First-principles data

When CoPd3Ge2 [Amm2] is calculated with PET-OMat-S (machine-learned potential), the Hill-averaged shear modulus G_H is 36.58 GPa, the Young's modulus E in the Hill approximation is 100.3 GPa, the ν_H is 0.372, the longitudinal sound velocity v_l (polycrystalline) is 4.329 km/s, the speed of sound (shear waves, polycrystal) is 1.956 km/s and the Debye temperature Θ_D from the average sound velocity is 265.4 K.

We ran revPBE on CdAlS₂F [P4/mmm] and found that its V/N is 17.1 Å^3/atom.

When HfZr₂NbO₈ [Pmm2] (+2.4% isotropic strain within the (001) plane) is calculated with PBE, the d_max from O to its first coordination shell is 2.100 Å and the perpendicular strain ε_⊥ along the (001) normal is -0.950 %.

When Ba₂HfZrO₆ [P4/mmm] is calculated with PBEsol+U, the V/N is 14.5 Å^3/atom.